First-principles data

crystal  case  functional  remark  core-level Si 2p3/2 binding energy (from the vacuum level of the adsorbate-free surface, calibrated to one measured line) [eV]
hydroxyl-covered monoclinic HfO₂(1̄11) with OH densities of 2.3 nm⁻² (terminal) and 2.3 nm⁻² (bridging)  Si atom (bonded to N and 3 C) of intact adsorbed SiMe3(NMe2), at a coverage of 0.76/nm²  PBEsol ΔSCF on r2SCAN+rVV10 geometries  its lab check passed, but had no case like this  105.87